Be₂C [Fm-3m] by diffusion Monte Carlo on cohesion (with LDA's fixed nodes) => cohesive energy by diffusion Monte Carlo 5.06 eV per atom [experiment: cohesive energy = 5.12 eV per atom (cubic, atomization energy from thermochemical data at 298 K)]